Calculated properties

Task: estimate the r²SCAN+rVV10//rev-vdW-DF2 result for adsorbed CH$_{3}$CH$_{2}$I → adsorbed C$_{2}$H$_{5}$ + adsorbed I on Rh(111) bearing 2.5 Me-amd ligands per nm² (1.57 nm² cell, Me-amd: N,N'-dimethylacetamidinate) (remark: not checked against measurements; the slab's lower magnetic state isn't used).
Answer: ΔE$_{rxn}$ (species adsorbed separately) -1.73 eV

Task: estimate the PBE0-D3(BJ)//ωB97X-D3(BJ) result for the gas-phase conversion of HfCl$_{2}$I$_{2}$ to HfClI$_{3}$ via protonolysis by HI with release of HCl (remark: the same calculation in ωB97M-V missed its lab check on transition metals' reaction enthalpies).
Answer: ΔH$_{rxn}$ at 298 K 12.7 kJ/mol

Q: What does harmonic transition-state theory on optB88-vdW//rev-vdW-DF2 give for the reaction Ru(EtCp)* + H* → Ru* + EtCpH* on Al/Ru-terminated RuAl(110) (EtCpH: 1-ethylcyclopentadiene) (remark: the same calculation in rev-vdW-DF2 missed its lab check on barriers; DFT didn't follow the whole path)?
A: The log₁₀(k$_{1}$/s⁻¹), forward step, per site with θ = 1 for each adsorbed reactant, T = 200 °C is -11.1, the log₁₀(k$_{1}$/s⁻¹), forward step, per site with θ = 1 for each adsorbed reactant, T = 300 °C is -7.0, the log₁₀(k$_{1}$/s⁻¹), forward step, per site with θ = 1 for each adsorbed reactant, T = 400 °C is -4.2 and the log10 of the reverse rate constant in s⁻¹ at 300 °C, per site at unit coverages is 6.3.

Task: estimate the r²SCAN result for interstitial H in amorphous In-Sn-Zn oxide (In:Sn:Zn = 1:1:1) (150-atom sample no. 5) (remark: a learned potential made the glass; not checked against measurements; the RPA puts such levels lower in energy).
Answer: E$_{CBM}$ − ε(+1/-1) for the lowest-energy site at each q (hydride only at q = -1) -1.14 eV

Q: What does r²SCAN give for Re on Al's site in alpha-Al2O3 [R-3c] (net spin 1 μB at charge -3 and 0 μB at charge -4) (remark: one charge is never the lowest (negative U); an unsure charge correction; such energies were too low in their lab check)?
A: The vertical absorption energy for exciting an electron from the defect at charge -4 to the conduction band is 2.35 eV and the vertical optical emission energy, defect to valence band, charge -4 before capture is 4.80 eV.

Q: What does HSE06-D3(BJ)//r²SCAN+rVV10 give for the reaction Sn* + 4 F* + 2 C2H6(g) → Sn vacancy + SnF2(C2H5)2(g) + 2 HF(g) at a top Sn atom (originally bonded to 6 F) on (001) facet of SnF$_{4}$ (A = 1.65 nm² per surface cell) (remark: r2SCAN+rVV10 missed its lab check on which materials etch)?
A: The overall reaction energy per atom removed is 4.86 eV.

Q: What does TASK on r²SCAN geometries give for GaAlAs2 (P-4m2) with Be on 6.25% of the Al sites (6.8×10²⁰ cm⁻³) (ordered alloy, periodic array of neutral dopants, at the undoped r2SCAN lattice, no spin-orbit coupling) (remark: not checked against measurements)?
A: The doping-induced valence band edge shift (aligned at the host cores) is 0.086 eV, the valence-band-edge spectral weight after doping is 99 %, the Be contribution to the valence band maximum is 0.6 %, the doping-induced conduction band edge shift (aligned at the host cores) is 0.045 eV, the spectral weight retained by the conduction band edge is 100 % and the CBM weight on Be is 0.3 %.

Q: What does HSE06 give for Cr replacing Hf in ordered Hf$_{0.5}$Zr$_{0.5}$O$_{2}$ [Pc, No. 7] (total magnetization (μB): 1 for q = +1, 2 for q = 0) (remark: the host also self-traps holes; such barriers missed their lab check, and real ones can be far lower)?
A: The classical h⁺ capture barrier (CCD curve crossing, q$_{initial}$ = 0) is 0.00 eV and the Marcus barrier for hole capture in charge state 0 is 0.01 eV.

Task: estimate the r²SCAN+rVV10 result for a gain peak (mostly the O-H stretch of hydrogen-bonded OH bonded to Si) in the infrared difference spectrum (after less before, reacting groups only, field normal to the surface, 20 cm-1 line width) of the step O-H* + MoOCl4 → O-MoOCl3* + HCl on Q³ α-cristobalite SiO$_{2}$(101) surface (4.9 SiOH nm⁻²) (A$_{cell}$ = 1.6 nm²) (remark: such values missed their lab check in r2SCAN+rVV10; the product may have lower forms).
Answer: vibrational frequency in the harmonic approximation 3672 cm⁻¹

Task: estimate the r²SCAN+rVV10 result for the reaction PCl3(g) → PCl2* + Cl* (dissociative adsorption) at the two atoms of one dimer (bare Si and bare Si) on 2×1-reconstructed Si(001) with all other surface sites terminated by H (lateral cell size 2.36 nm²) (remark: its k-points omit Γ, so the gap may be too wide).
Answer: energy of the slab's highest occupied state with respect to vacuum prior to reaction -5.15 eV and lowest unoccupied eigenvalue of the slab prior to the step (E$_{vac}$ = 0) -3.98 eV

Task: estimate the HSE06 on r²SCAN geometries result for an O atom (bonded to 1 In, 1 Ga and 1 Zn; 3.30 Å from the defect) at an O vacancy (charge +2; the missing O was bonded to 1 In, 1 Ga and 1 Zn; nearest metals Zn at 2.5 Å, In at 2.8 Å, Ga at 2.9 Å, Ga at 3.2 Å and Zn at 3.3 Å) in amorphous In-Ga-Zn oxide (In:Ga:Zn = 1:2:1) (remark: such values missed their lab check; a learned potential made the glass).
Answer: ¹⁷O quadrupolar coupling constant C_Q 5.07 MHz

Task: estimate the HSE06 result for a Zn–vacancy defect pair ($\mathrm{Zn_{Ga}}$–$\mathrm{V_{As}}$) in zinc-blende AsGa (charge -1, spin 1/2, about Cs symmetry, nucleus: Ga with 3 As at 2.49 Å, with the most spin) (remark: this charge is never the stable one).
Answer: Voronoi spin population of the atom 0.403 electrons, local s-channel spin population (PAW-sphere projection) 0.140 electrons, l = 1 component of the spin population in the atom's PAW sphere 0.169 electrons and d-projected spin magnetization within the atom's PAW sphere -0.002 electrons